Calculated properties

compound	symmetry	case	method	result
orthorhombic Y₃RhPt₂Zn₂In	Amm2	-	r2SCAN	ρλ figure of merit along the worst transport axis 22.8 ×10⁻¹⁶ Ω m²
orthorhombic Fe₃RhIr	Cmcm	iridium-193 Mössbauer spectra	r2SCAN	δ(Ir) relative to metallic Ir 0.27 mm/s
triclinic Li₅Ni₃Ti₂O₁₀	P1̄	-	r²SCAN+U	Weiss temperature θ_W 98 K
orthorhombic RbAgPdF₅	Imma	-	r2SCAN	Pd–F nearest-neighbor distance 1.95 angstrom; Ag–F nearest-neighbor distance 2.12 angstrom; Rb–F nearest-neighbor distance 2.90 angstrom